* otherwise Cl-terminated Si(001)-(2×1), reaction SiCl2(g) → SiCl2* (addition to dangling bonds; the Si atom bridges the two sites) at the two atoms of one dimer (bare Ge and bare Ge), 2.36 nm² surface cell: RPBE//r2SCAN+rVV10 (remark: not checked against measurements) energy of the product relative to the separated reactants -0.88 eV
* AlH(N(CH3)3)* → AlH* + N(CH3)3* on the W(110) surface: optB88-vdW//rev-vdW-DF2 (remark: this method puts whole depositions too far uphill) reaction energy for separately adsorbed reactants and products 0.47 eV
* dissociation of adsorbed Si3H8 into adsorbed SiH3SiH2 and SiH3 on the Si-terminated CoSi2(111) surface precovered with 16.1 silicon atoms per nm², surface cell area 1.12 nm²: r2SCAN+rVV10//rev-vdW-DF2 (remark: not checked against measurements) reaction energy for separately adsorbed reactants and products -1.39 eV
* amorphous SiO2 with 4.1 OH per nm², reaction O-H* + MoCl5 → O-MoCl4* + HCl at a full inhibitor layer of ethanol (bound by EtOH + OH* → C2H5O* + H2O; 3.4 per nm²), 1.45 nm² cell: r2SCAN+rVV10 (remark: not checked against measurements; one patch of a glass that a learned potential made; other bonds change too; the slab has a lower form) E(adsorbed products) − E(separated reactants) 0.64 eV, ΔE_rxn (separated reactants → separated products) 0.05 eV
* elementary step CO2* + * → CO* + O* on Ir(111): rev-vdW-DF2 (remark: not checked against measurements) reaction energy for separately adsorbed reactants and products -0.80 eV
* Si(100)-(2×1):H with one H per dimer atom, reaction Si-H* + MoOF4 → Si-(MoOF4·H)*, 1.18 nm² supercell: optB88-vdW//r2SCAN+rVV10 (remark: not checked against measurements) E(adsorbed products) − E(separated reactants) -0.07 eV
* the reaction Sc(MeCp)2* → Sc(MeCp)* + (MeCp)* on Al/Sc-terminated Al3Sc(111): optB88-vdW//rev-vdW-DF2 (remark: this method puts whole depositions too far uphill) reaction energy for separately adsorbed reactants and products -0.07 eV
* the reaction CH2CHCH2* → CH2CHCH* + H* on Mo(110): optB88-vdW//rev-vdW-DF2 (remark: not checked against measurements) reaction energy for separately adsorbed reactants and products -0.37 eV
* m-ZrO2(-111) hydroxylated with 4.5 bridging OH nm⁻², reaction Hacac → acac* + H* (by O-H scission; Hacac = acetylacetone (enol)), 1.33 nm² supercell: ωB97M-V//r2SCAN+rVV10 (remark: not checked against measurements) E(adsorbed products) − E(separated reactants) -1.87 eV
* hydroxylated monoclinic HfO2(-111), with 2.3 terminal OH, 2.3 bridging OH and 2.3 H2O per nm², reaction O-H* + SiMe3(NMe2) → O-SiMe3* + HNMe2 (first ligand exchange), 1.31 nm² supercell: RPBE//r2SCAN+rVV10 (remark: not checked against measurements; the by-product is still bonded) ΔE_rxn from separated reactants to products still adsorbed on the surface 1.30 eV
* elementary step HCOOH* + * → HCOO* + H* on Ru(10-11): RPBE//rev-vdW-DF2 (remark: not checked against measurements) reaction energy for separately adsorbed reactants and products -1.32 eV
* cleavage of adsorbed TiNBr2 into adsorbed TiBr2 and one N adatom on the (N,Ti)-terminated (100) face of TiN: rev-vdW-DF2 (remark: this method puts whole depositions too far uphill) reaction energy for separately adsorbed reactants and products 2.73 eV
* fluorosilicate glass (SiOF) with 7% F (modelled as Si36F8O68), reaction Si-O + H2 → Si-H + H-O of one molecule with one Si-O bond, at one 1.62 Å bond picked for a low transition state, with the attacked Si bonded to 1 F and 3 O, and the leaving O to 2 Si at an angle of 122° to the bond: rev-vdW-DF2 on r2SCAN+rVV10 geometries (remark: the same calculation in r2SCAN+rVV10 missed its lab check on reaction energies; the glass is a bond-switching model) Δ_rE relative to the infinitely separated molecule and glass, negative if exoergic 1.09 eV
* reaction AlH(EtCp)* → Al(EtCp)* + H* on Al-terminated RuAl(100): r2SCAN+rVV10//rev-vdW-DF2 (remark: this method puts whole depositions too far uphill) reaction energy for separately adsorbed reactants and products 0.76 eV
* chlorine transfer from adsorbed SiCl3N(C(CH3)(NCH3))(CH3) to the Co/Si-terminated CoSi(100) surface leaving adsorbed SiCl2N(C(CH3)(NCH3))(CH3): RPBE//rev-vdW-DF2 (remark: not checked against measurements; a lower, chelated state may have been missed) reaction energy for separately adsorbed reactants and products -1.68 eV
* reaction CoO(iPr-amd)* → Co(iPr-amd)* + O* on Co(0001), iPr-amd: N,N'-diisopropylacetamidinate: r2SCAN+rVV10//rev-vdW-DF2 (remark: this method puts whole depositions too far uphill) reaction energy for separately adsorbed reactants and products 0.55 eV